DFT results

[PBEsol on HSE06 geometries] alpha-quartz SiO2, Au dopant on a Si site, charge +1, spin 1, about C1 symmetry, nucleus: Au with 4 O at 1.87 to 1.89 Å, part of the defect and with the most spin (remark: transition-metal guests' couplings missed their lab check; the orbital term is left out, and may be large): isotropic ¹⁹⁷Au hyperfine coupling a = -42.4 MHz, axial ¹⁹⁷Au hyperfine coupling b (A∥ = a + 2b) = 3.32 MHz